Simulation summary

According to r2SCAN+rVV10, the band of the C-H stretch of CH3 bonded to N (the higher in wavenumber of 2 such; 2 modes per cell) at the reacting site after the step N-H* + SiMe3(NMe2) → N-SiMe2(NMe2)* + CH4 on β-Si3N4(0001) with 6.0 NH2 and 6.0 NH per nm² (1.5 nm² cell) (remark: such values missed their lab check in r2SCAN+rVV10; the product may have lower forms) has a minimum harmonic wavenumber among the band's modes of 2984 cm⁻¹ and a harmonic vibrational frequency of the band's highest mode of 3004 cm⁻¹. At the r2SCAN+rVV10 level, the band of the bend of OH bonded to two Al (the highest in wavenumber of 3 such; 5 modes per cell) at the reacting site before the step O-H* + MoF6 → O-MoF5* + HF on hydroxylated α-Al2O3(0001) (15.3 bridging OH/nm²) (cell area 1.4 nm²) (remark: such values missed their lab check in r2SCAN+rVV10) shows a minimum harmonic wavenumber among the band's modes of 887 cm⁻¹ and a harmonic vibrational frequency of the band's highest mode of 969 cm⁻¹. According to r2SCAN+rVV10, the band of the rock of CH3 bonded to Si (the highest in wavenumber of 3 such; 3 modes per cell) at the reacting site after the step O-H* + SiMe3(OEt) → O-SiMe3* + EtOH on amorphous SiO2 with a surface OH density of 4.1 nm⁻² (cell area 1.5 nm²) (remark: such values missed their lab check in r2SCAN+rVV10; one small patch, and a learned potential made the glass; the product may have lower forms) has a minimum harmonic wavenumber among the band's modes of 861 cm⁻¹ and a harmonic vibrational frequency of the band's highest mode of 870 cm⁻¹. According to r2SCAN+rVV10, the band of the rock of NH2 bonded to Al (mixed with the Al-N stretch of NH2 bonded to Al; motion of the slab's own bonds; 7 modes per cell) at the reacting site before the step N-H* + HfCl4 → N-HfCl3* + HCl on AlN(10-10) fully covered with Al–NH2 and N–H groups (one adsorbate per top-layer Al or N) (cell area 0.9 nm²) has a minimum harmonic wavenumber among the band's modes of 726 cm⁻¹, a harmonic vibrational frequency of the band's highest mode of 754 cm⁻¹, a harmonic vibrational frequency for an electric field normal to the surface of 743 cm⁻¹ and a harmonic frequency ω as probed by a surface-parallel IR field of 731 cm⁻¹. At the r2SCAN+rVV10 level, the band of the antisymmetric deformation of CH3 bonded to Si (6 modes per cell) at the reacting site after the step Si-H* + SiMe3(NMe2) → Si-SiMe3* + HNMe2 on H-terminated Si(110) (one H per surface Si atom) (cell area 1.3 nm²) (remark: the product may have lower forms) shows a minimum harmonic wavenumber among the band's modes of 1429 cm⁻¹ and a harmonic vibrational frequency of the band's highest mode of 1454 cm⁻¹. According to r2SCAN+rVV10, the band of the bend of OH bonded to Ge (3 modes per cell) at the reacting site before the step O-H* + MoO2Cl2 → O-MoO2Cl* + HCl on germanium (100)-(2×1) surface with one OH group and one hydrogen atom per dimer and the groups lined up on one side of the row (cell area 1.3 nm²) has a minimum harmonic wavenumber among the band's modes of 930 cm⁻¹ and a harmonic vibrational frequency of the band's highest mode of 944 cm⁻¹.